DFT results

[PBEsol] tetragonal HfZr2SiO8 (P-4m2, tetragonal), cell parameters taken from HfZr2TiO8 (remark: doubtful): hole mass (harmonic mean over directions) = 2.250 m_e
[PBE] tetragonal Mn2Co3Ni3 (P4mm, tetragonal) (remark: doubtful): magnetic moment = 1.30 μB/atom
[PBE] Ga3Al2Sb5 (C2): computed smallest direct gap = 0.325 eV [experiment: Al0.4Ga0.6Sb (alloy, F-43m): band gap = 1.16 eV (300 K, cast ingot, p-type 8.6e17 to 2.8e18 cm-3, optical)]
[r2SCAN] monoclinic Ga2Al2N3Sb (Pm, monoclinic), -0.75% equibiaxial strain in (001): density of states within about 0.2 eV of the Fermi level = 0.085 states/eV per atom
[rSCAN] Sn3SiO8 (Pmmm), Pmmm order with 0% unlike pairs: computed band gap = 1.48 eV
[PBE] trigonal NbZrGeO6 (P3m1, trigonal): density of states within about 0.2 eV of the Fermi level = 0.312 states/eV per atom
[MACE-MPA-0 (machine-learned potential)] orthorhombic Hf2NbTi5Si8 (Pmm2, orthorhombic), +2.4% equibiaxial strain in (010): volume = 15.9 Å³/atom
[PBE] CoGe (P213), on the lattice of CoSi (remark: without LO-TO splitting): highest zone-center phonon = 354 cm-1
[MEAM (force field)] B2 FeAl, +2% biaxial strain in (110), no Poisson relaxation: energy relative to the unstrained cell = 8.490 meV/atom, mean in-plane stress, positive in tension = 5.186 GPa
[PBE+D3(BJ)] trigonal SnSSe (P3m1, trigonal), +2.4% uniaxial deformation along [1-100], cell otherwise fixed: electron effective mass = 0.34 m_e
[PBEsol] orthorhombic TaWCr2P4 (Amm2, orthorhombic): density of states within about 0.2 eV of the Fermi level = 0.444 states/eV per atom
[r2SCAN] B1 FeO: magnetic moment = 2.00 μB/atom
[PET-MAD-S 1.6 (machine-learned potential)] FeB-type TiSi (Pnma, orthorhombic), -0.8% equibiaxial strain in (010): volume = 14.7 Å³/atom
[PBE] cubic La2CoSnO6 (Fm-3m, cubic), under 2.5 GPa pressure: magnetic moment = 0.01 μB/atom
[PBE+D3(BJ)] monoclinic WSSe (Cm, monoclinic): shortest distance from W to its first shell of neighbours = 2.404 Å, longest distance from W to its first shell of neighbours = 2.539 Å
[LDA] rhombohedral GeSb2Te4 (R3m, rhombohedral) (remark: doubtful: it includes the strain energy of another functional's geometry): formation energy = -0.05 eV/atom [experiment: GeSb2Te4 (phase not stated): formation enthalpy = -92 kJ/mol]